Computed values

Calculations on holes in Cd1 Cs1 La1 Te3 (space group Cmcm, #63) with r2SCAN + SOC yield a thermopower S with 1e+18 carriers/cm³ at 900 K of 670 uV/K, a thermopower S with 1e+19 carriers/cm³ at 900 K of 472 uV/K, a thermopower S with 1e+20 carriers/cm³ at 900 K of 279 uV/K and a thermopower S with 1e+21 carriers/cm³ at 900 K of 111 uV/K.

Calculations on electrons in O6 Pd1 Te1 Zn1 (space group P3̄1c, #163) with HSE06 + SOC yield a thermopower S with 1e+18 carriers/cm³ at 900 K of -799 uV/K, a thermopower S with 1e+19 carriers/cm³ at 900 K of -601 uV/K, a thermopower S with 1e+20 carriers/cm³ at 900 K of -403 uV/K and a thermopower S with 1e+21 carriers/cm³ at 900 K of -208 uV/K.

With r2SCAN + SOC, we obtain for electrons in Ag1 In1 Te3 Zn1 (space group Cm, #8) (remark: The undoped crystal's own electrons and holes change the coefficient by 10 μV/K or more up to 10¹⁸ per cm³ at 900 K, and the second set's often at heavier doping and lower temperature too. Those values hang on the gap, and on giving electrons and holes the same relaxation time. r2SCAN usually makes a gap too narrow. HSE06 gives these bands a gap of 0.87 eV) a thermopower S with 1e+18 carriers/cm³ at 900 K of -256 uV/K, a thermopower S with 1e+19 carriers/cm³ at 900 K of -202 uV/K and a thermopower S with 1e+20 carriers/cm³ at 900 K of -138 uV/K.

Calculations on electrons in pseudowollastonite-type SrGeO3 (space group C2/c) with HSE06 + SOC yield a thermopower S with 1e+18 carriers/cm³ at 900 K of -533 uV/K, a thermopower S with 1e+19 carriers/cm³ at 900 K of -336 uV/K and a thermopower S with 1e+20 carriers/cm³ at 900 K of -155 uV/K.

With HSE06 + SOC, we obtain for electrons in Si2Te3S (space group Cm) a thermopower S with 1e+18 carriers/cm³ at 900 K of -563 uV/K, a thermopower S with 1e+19 carriers/cm³ at 900 K of -366 uV/K, a thermopower S with 1e+20 carriers/cm³ at 900 K of -182 uV/K and a thermopower S with 1e+21 carriers/cm³ at 900 K of -68 uV/K.

Calculations on holes in potassium stannate trihydrate (space group R3̄, #148) with HSE06 + SOC (remark: The holes are so heavy that they may hop rather than move in bands, which the calculation assumes) yield a thermopower S with 1e+18 carriers/cm³ at 900 K of 868 uV/K, a thermopower S with 1e+19 carriers/cm³ at 900 K of 669 uV/K, a thermopower S with 1e+20 carriers/cm³ at 900 K of 471 uV/K and a thermopower S with 1e+21 carriers/cm³ at 900 K of 272 uV/K.

With HSE06 + SOC, we obtain for electrons in Al5 C3 N1 (space group P6₃mc, #186) a thermopower S with 1e+18 carriers/cm³ at 900 K of -628 uV/K, a thermopower S with 1e+19 carriers/cm³ at 900 K of -430 uV/K, a thermopower S with 1e+20 carriers/cm³ at 900 K of -238 uV/K and a thermopower S with 1e+21 carriers/cm³ at 900 K of -73 uV/K.

Calculations on electrons in LiSiBO4 (space group I-4) with r2SCAN + SOC yield a thermopower S with 1e+18 carriers/cm³ at 900 K of -565 uV/K, a thermopower S with 1e+19 carriers/cm³ at 900 K of -368 uV/K and a thermopower S with 1e+20 carriers/cm³ at 900 K of -181 uV/K.

Calculations on holes in Sb2S3 (space group C2/m) with HSE06 + SOC yield a thermopower S with 1e+18 carriers/cm³ at 900 K of 689 uV/K, a thermopower S with 1e+19 carriers/cm³ at 900 K of 492 uV/K, a thermopower S with 1e+20 carriers/cm³ at 900 K of 297 uV/K and a thermopower S with 1e+21 carriers/cm³ at 900 K of 127 uV/K.

Calculations on holes in Al1 H5 Sr1 (space group Pbcm, #57) with r2SCAN + SOC yield a thermopower S with 1e+18 carriers/cm³ at 900 K of 769 uV/K, a thermopower S with 1e+19 carriers/cm³ at 900 K of 571 uV/K, a thermopower S with 1e+20 carriers/cm³ at 900 K of 379 uV/K and a thermopower S with 1e+21 carriers/cm³ at 900 K of 213 uV/K.

With r2SCAN + SOC, we obtain for electrons in rocksalt samarium bismuthide (remark: The undoped crystal's own electrons and holes change the coefficient by 10 μV/K or more up to 10²¹ per cm³ at 300 K, up to 10²¹ at 600 K and up to 10²¹ at 900 K, and the second set's often at heavier doping and lower temperature too. Those values hang on the overlap, and on giving electrons and holes the same relaxation time. r2SCAN can close a real gap. In the DFT code and without spin-orbit coupling, HSE06 gives these bands no gap) a thermopower S with 1e+18 carriers/cm³ at 900 K of -22 uV/K, a thermopower S with 1e+19 carriers/cm³ at 900 K of -22 uV/K, a thermopower S with 1e+20 carriers/cm³ at 900 K of -23 uV/K and a thermopower S with 1e+21 carriers/cm³ at 900 K of -29 uV/K.

Calculations on holes in β-cryolite (sodium aluminum fluoride) (space group Immm, #71) with HSE06 + SOC yield a thermopower S with 1e+18 carriers/cm³ at 900 K of 898 uV/K, a thermopower S with 1e+19 carriers/cm³ at 900 K of 699 uV/K, a thermopower S with 1e+20 carriers/cm³ at 900 K of 501 uV/K and a thermopower S with 1e+21 carriers/cm³ at 900 K of 302 uV/K.